| compound | case | functional | result |
|---|---|---|---|
| fluorinated (110)-oriented rutile SnO$_{2}$ with surface F densities of 4.7 nm⁻² (terminal) and 4.7 nm⁻² (bridging) | surface F atom (bonded to 2 Sn; 0.8 Å below the surface's top heavy atom; one of 6 alike) | r2SCAN+rVV10 | bond length d(F-Sn) 2.08 Å |
| α-cristobalite SiO$_{2}$(101) surface with 4.9 single silanol groups per nm² | F atom (bonded to Sn; accepting an H bond from O; one of 2 alike) of intact adsorbed SnF4, adsorption density 0.61 nm⁻² | r2SCAN+rVV10 | bond length d(F-Sn) 1.93 Å; acceptor···H separation in the H bond accepted from O–H 1.70 Å; vertical distance above the highest heavy atom of the adsorbate-free surface 1.1 Å |